Within r2SCAN+rVV10//rev-vdW-DF2, Ru(tmm)(CO)3 adsorbed on Ru(10-15) precovered with 8.9 NH per nm² (1.69 nm² cell, tmm: trimethylenemethane) (remark: the same calculation in rev-vdW-DF2 missed its lab check on clean surfaces) is found to have an adsorption energy (negative if bound) of -2.31 eV.